Simulation summary

r2SCAN predicts that a (11-22)-oriented Zr5GaSn3 surface (No. 193) has a vacuum work function of 4.0 eV.
r2SCAN gives a (10-3)-oriented Sr6Nb2O11 surface (No. 1) (remark: perhaps lowered by a distortion) a γ_surf of 1.0 J m⁻².
Boltzmann equation in the hybrid HSE06 gives Gd3AlO (No. 221) a proportion of lattice thermal conductivity due to interband phonon tunnelling at 300 K (Boltzmann transport, HSE06) of 1.14 % and a mode-averaged phonon linewidth normalized by frequency at 300 K with the HSE06 hybrid functional of 0.8 %.
r2SCAN+rVV10 gives Ba3SiBr2 (No. 71) a density of 4.32 g/cm³, a formation energy with respect to competing phases of -10 meV atom⁻¹, a cohesion energy of 3.93 eV atom⁻¹ and an electronic DOS g(E_F) of 0.10 per eV per atom.
the bands' velocities (r2SCAN, with PBEsol's spin-orbit correction) predicts that NaAuGe (No. 62) (spin-orbit: if heavy) has a r2SCAN plasma frequency of 3.97 eV.
a photodiode's simulation (drift-diffusion, with HSE06's gap and AMSET on r2SCAN's bands) predicts that CsHg2Br4 (No. 2) (wavelength: 355, thickness: 2000, diameter: 80, bias: 5, gap: HSE06, bands: semilocal) has a photodetector bandwidth of 0.12 GHz, a quantum efficiency at a wavelength of 355 nm of 100 %, a bandwidth-efficiency product of 0.12 GHz and a photocurrent density at saturation of 15.1 A/cm².
full matrix elements in PBEsol, on HSE06's bands predicts that Cd2SnGeP4 (No. 82) has a μ_n computed using full matrix elements of 4000 cm²/Vs.
PBEsol gives a (100)-oriented V3Zn surface (No. 223) a vacuum work function of 4.2 eV.